Computed values

Q: What does r²SCAN+rVV10 give for Sc-substituted ZnO in the zinc blende structure, 8.33% of cation sites, charge-balanced by empty cation sites (4.17% of cation sites) (σ = 0, single SQS configuration, Zn<sub>42</sub>Sc<sub>4</sub>O<sub>48</sub>)?
A: The mean Bader charge on Sc atoms is 2.04 e, the mean Bader charge on Zn atoms is 1.28 e and the mean Bader charge on O atoms is -1.29 e.